Calculated properties

InAlP2 (P-4m2), Sn incorporated on the P sublattice
functional: DD-RSH-CAM
remark: a charge may not be stable; this method missed its lab check
transition level above valence band (+2/+1): 0.06 eV
transition level below conduction band (+2/+1): 2.32 eV

Cl on Se's site beside a vacancy of Se in the same plane in free-standing monolayer 2H-MoSe2
functional: r²SCAN+rVV10
remark: such values missed their lab check
transition level above valence band (+1/0): 0.49 eV
transition level below conduction band (+1/0): 1.08 eV
transition level relative to the vacuum level (+1/0): -5.09 eV
transition level above valence band (0/-1): 1.47 eV
transition level below conduction band (0/-1): 0.10 eV
transition level relative to the vacuum level (0/-1): -4.11 eV

B3 AlP, Pt interstitial
functional: DD-RSH-CAM
remark: a lower state may be missing; spin-orbit coupling matters here, and is left out; less sure for a partly filled d or f shell; a charge may not be stable; this method missed its lab check
transition level above valence band (+2/+1): 0.20 eV
transition level below conduction band (+2/+1): 2.29 eV

Mg3CdTe4 (P-43m), Ge incorporated on the Mg sublattice, alloy with ordered site occupancies
functional: DFT-HSE06
remark: spin-orbit coupling matters here, and is left out; the host's gap may be too narrow
transition level above valence band (+2/+1): 0.76 eV
transition level below conduction band (+2/+1): 2.00 eV
transition level above valence band (+1/0): 1.10 eV
transition level below conduction band (+1/0): 1.66 eV

cubic Y2O3 (Ia-3), Ir incorporated on the Y sublattice, 8a site, CN = 6 (O), d_avg = 2.28 Å
functional: G0W0 from r²SCAN + r²SCAN relaxation energies
remark: spin-orbit coupling matters here, and is left out; less sure for a partly filled d or f shell; an unsure finite-size correction; the carriers may be the host's own; a charge may not be stable; the host's gap may be too narrow; not converged with the cell's size; not checked against measurements
transition level above valence band (-3/-4): 5.53 eV

orthorhombic SrBi2Ta2O9 (Cmc2_1), Mo incorporated on the Ta sublattice
functional: r²SCAN with HSE06 band edges
remark: less sure for a partly filled d or f shell; the host's gap is unsure
transition level above valence band (+1/0): 2.66 eV
transition level below conduction band (+1/0): 1.11 eV
transition level above valence band (0/-1): 3.51 eV
transition level below conduction band (0/-1): 0.26 eV

HfZrO4 (Pc), Ag on Hf's site, net spin 1 μB at charge -2 and 0 μB at charge -3
functional: DFT-HSE06
transition level above valence band (-2/-3): 2.77 eV
transition level below conduction band (-2/-3): 2.85 eV

hexagonal La2O3, Al incorporated on the La sublattice paired with N incorporated on the O sublattice, lowest-energy configuration for each charge state
functional: DFT-HSE06
remark: not checked against measurements
transition level above valence band (+2/-1): 2.28 eV
pressure coefficient of the transition level's height above the valence band (+2/-1): -2 meV/GPa
pressure coefficient of the transition level's depth below the conduction band (+2/-1): 8 meV/GPa

tetragonal SrTiO3 (I4/mcm), Co on Ti's site, net spin 1 μB at charge 0 and 2 μB at charge -1, in a metastable form at charge -1
functional: DD-r²SCAN
remark: the spin is unsure; a lower electronic state was found; depends on the cell's size; may include a distortion of the host itself
transition level above valence band (0/-1): 1.33 eV
transition level below conduction band (0/-1): 2.42 eV

α-quartz SiO2 (P3_221), Sn incorporated on the Si sublattice paired with a Si-site vacancy, overall spin moment 0 μB when the defect charge is -2, 1 μB when it is -3
functional: HISS
remark: the same atoms are lower as another defect; it has rearranged away from the named sites; one charge is never the lowest (negative U); an unsure charge correction; this method missed its lab check
transition level above valence band (-2/-3): 7.98 eV
transition level below conduction band (-2/-3): 0.99 eV

4H-SiC, Mg incorporated on the Si sublattice paired with a native C interstitial, cubic-like Si lattice site (k), N↑ − N↓ = 0 at charge +2 and 1 at charge +1 (moments in μB), local-minimum but not lowest-energy structure at charge +2
functional: DFT-HSE06
remark: it has rearranged away from the named sites; the same atoms are lower as another defect
transition level above valence band (+2/+1): 0.37 eV
transition level below conduction band (+2/+1): 2.77 eV

zinc blende GaP, Sn incorporated on the P sublattice, lowest-energy configuration for each charge state
functional: DFT-r2SCAN
remark: not checked against measurements
transition level above valence band (0/-1): 0.35 eV
pressure coefficient of the transition level's height above the valence band (0/-1): -1 meV/GPa
pressure coefficient of the transition level's depth below the conduction band (0/-1): -18 meV/GPa

Zn2SnO4 (P4122), Sr on Zn's site, on the 4c site with 4 O neighbours at a mean 1.99 Å
functional: r²SCAN with HSE06 band edges + a polaron self-interaction correction
remark: may be too deep; the host's gap may be too narrow
transition level above valence band (+1/0): 0.59 eV
transition level below conduction band (+1/0): 2.68 eV

Al7BN8 (Cm), Re incorporated on the B sublattice, alloy with ordered site occupancies
functional: G0W0 from r²SCAN + r²SCAN relaxation energies
remark: spin-orbit coupling matters here, and is left out; less sure for a partly filled d or f shell; a charge may not be stable; an unsure finite-size correction; the host's gap may be too narrow; not converged with the cell's size; not checked against measurements
transition level above valence band (+4/+3): 0.28 eV

zircon-type HfSiO4, Bi incorporated on the Si sublattice
functional: G0W0 from r²SCAN + r²SCAN relaxation energies
remark: spin-orbit coupling matters here, and is left out; may be too deep; a charge may not be stable; the host's gap may be too narrow; not converged with the cell's size; not checked against measurements
transition level above valence band (-1/-2): 6.97 eV
transition level above valence band (-2/-3): 6.72 eV

GaAlSb2 (P-4m2), interstitial Mo, an ordered alloy
functional: r²SCAN+rVV10 with HSE06 band edges
remark: a lower state may be missing; spin-orbit coupling matters here, and is left out; less sure for a partly filled d or f shell; a charge may not be stable
transition level above valence band (+2/+1): 0.10 eV
transition level below conduction band (+2/+1): 0.99 eV

zinc-blende GaAs (F-43m), interstitial Rh, in its lowest form at each charge
functional: DD-r²SCAN
transition level above valence band (+1/0): 0.81 eV
pressure coefficient of the transition level's height above the valence band (+1/0): -2 meV/GPa
pressure coefficient of the transition level's depth below the conduction band (+1/0): 116 meV/GPa

MgZn7Se8 (F-43m), B interstitial, alloy with ordered site occupancies
functional: DFT-HSE06
remark: a lower state may be missing; the host's gap may be too narrow; this method missed its lab check
transition level above valence band (+1/0): 1.96 eV
transition level below conduction band (+1/0): 0.54 eV
transition level above valence band (0/-1): 2.28 eV
transition level below conduction band (0/-1): 0.21 eV

rutile TiO2 (P42/mnm), Mg on Ti's site, net spin 0 μB at charge 0 and 1 μB at charge -1, in a metastable form at charge -1
functional: HISS
remark: the same atoms are lower as another defect; one charge is never the lowest (negative U); depends on the cell's size; this method missed its lab check
transition level above valence band (0/-1): 3.24 eV
transition level below conduction band (0/-1): 0.91 eV

wurtzite GaN (P6_3mc), Ca incorporated on the Ga sublattice paired with Mn incorporated on the Ga sublattice, overall spin moment 3 μB when the defect charge is 0, 4 μB when it is -1
functional: DFT-HSE06
transition level above valence band (0/-1): 1.35 eV
transition level below conduction band (0/-1): 1.86 eV

alpha-Al2O3 (R-3c), Fe interstitial, spin state with total moment 2 μB for defect charge +2 and 3 μB for defect charge +1, metastable form of the defect at charge +2
functional: HISS
remark: a lower electronic state was found; this method missed its lab check
transition level above valence band (+2/+1): 4.77 eV
transition level below conduction band (+2/+1): 4.68 eV

W substituting for Hf next to a S vacancy in free-standing monolayer 1T-HfS2
functional: DFT-HSE06
remark: such values missed their lab check
transition level above valence band (+2/+1): 0.81 eV
transition level below conduction band (+2/+1): 1.38 eV
transition level relative to the vacuum level (+2/+1): -6.25 eV
transition level above valence band (+1/0): 1.75 eV
transition level below conduction band (+1/0): 0.43 eV
transition level relative to the vacuum level (+1/0): -5.31 eV

normal spinel MgAl2O4, P incorporated on the O sublattice
functional: r²SCAN with HSE06 band edges
remark: the host's gap may be too narrow; this method missed its lab check
transition level above valence band (+1/0): 3.37 eV
transition level below conduction band (+1/0): 3.81 eV
transition level above valence band (0/-1): 4.13 eV
transition level below conduction band (0/-1): 3.06 eV

c-Si, substitutional Tc atom, overall spin moment 1 μB when the defect charge is 0, 0 μB when it is -1
functional: HISS
remark: this method missed its lab check
transition level above valence band (0/-1): 0.78 eV
transition level below conduction band (0/-1): 0.64 eV
observed: Si (Fd-3m): defect level below the conduction band 0.07 eV (for Tc, acceptor)